Q: What does r²SCAN give for Mg4V2O9 (10-14) (space group No. 165)?
A: The ionisation energy is 6.48 eV.

Task: estimate the r2SCAN+rVV10 result for the (001) surface of Sr3MgHfN4 (space group Pnna).
Answer: ionisation energy 2.60 eV